First-principles data

| compound | case | theory | effective coordination number of As | mean bond length of arsenic atoms [angstrom] |
|---|---|---|---|---|
| zinc blende Al0.67Sc0.33N with As on 8.33% of the anion sites | stress-free, one quasi-random Al32Sc16N44As4 cell | r²SCAN+rVV10 | 4.0 | 2.383 |
| rock salt Al0.75Sc0.25N with As on 2.08% of the anion sites | fully relaxed, single Al36Sc12N47As SQS | r²SCAN+rVV10 | 5.8 | 2.317 |
| held-flat layered hexagonal Al0.75Sc0.25N with As on the anion site at 8.33% occupancy | fully relaxed, single Al36Sc12N44As4 SQS | r²SCAN+rVV10 | 4.6 | 2.394 |